Q: What does DFT-r2SCAN give for Nb₂PdAu [P4/mmm, no. 123]?
A: The states at the Fermi level is 0.63 per eV per atom.

Task: estimate the DFT-r2SCAN result for V₂CuAl [I4/mmm, no. 139].
Answer: states at the Fermi level 0.50 per eV per atom

Task: estimate the DFT-r2SCAN result for MgHfZn₂ [P4/mmm, no. 123].
Answer: states at the Fermi level 0.45 per eV per atom

Q: What does DFT-r2SCAN give for Ce₃PdPt₂InSn₂ [Amm2, no. 38]?
A: The states at the Fermi level is 0.71 per eV per atom.

Task: estimate the DFT-r2SCAN result for Ba₃Au₄In₄ [Immm, no. 71].
Answer: states at the Fermi level 0.39 per eV per atom

Task: estimate the r²SCAN+rVV10 result for CoPtS4 [C2/m].
Answer: states at the Fermi level 0.25 per eV per atom

Task: estimate the DFT-r2SCAN result for W₂AlSi₃ [P4mm, no. 99].
Answer: states at the Fermi level 0.32 per eV per atom

Q: What does r²SCAN+rVV10 give for ScSbTe [I4/mmm, no. 139]?
A: The states at the Fermi level is 0.11 per eV per atom.

Task: estimate the r²SCAN+rVV10 result for Ba₃As [R3̄m, no. 166].
Answer: states at the Fermi level 0.19 per eV per atom

Task: estimate the DFT-r2SCAN result for NbRuB [Pmma].
Answer: states at the Fermi level 0.52 per eV per atom

Q: What does DFT-r2SCAN give for Sc₄SnC₂S [P6̄m2, no. 187]?
A: The states at the Fermi level is 0.19 per eV per atom.

Q: What does r²SCAN+U give for PbCuHgO₄ [Imma, no. 74]?
A: The states at the Fermi level is 0.013 per eV per atom.